Formula & Symmetry & Method & Remark & Result \\
\hline
Zn$_3$As$_2$O$_8$ & P$\bar{1}$ & PBEsol & - & hole mass (harmonic mean over directions) 1.682 m_e; median energy of the optical transitions 8.709 eV; shear modulus (Hill average) 31.42 GPa; Young's modulus (Hill average) 82.65 GPa; highest zone-centre vibration of the computed cell 828.2 cm⁻¹; Poisson's ratio (Hill average) 0.315 \\
Sr4P2ClBr & P2/m & r2SCAN & doubtful & hole mass (harmonic mean over directions) 0.971 m_e \\